## MoOI$_{2}$ adsorbate on Mo(321)
rev-vdW-DF2 results
remark: a bond is so stretched that an adsorbate may be little more than its pieces; some starts fell apart, so it may be short-lived
nearest-neighbour distance from adsorbate Mo to surface Mo: 2.43 angstrom
shortest I–Mo bond length between adsorbate and surface: 2.84 angstrom
shortest O–Mo bond length between adsorbate and surface: 2.02 angstrom
Mo-I bond length of the adsorbed species: 3.34 angstrom
Mo-O bond length of the adsorbed species: 2.05 angstrom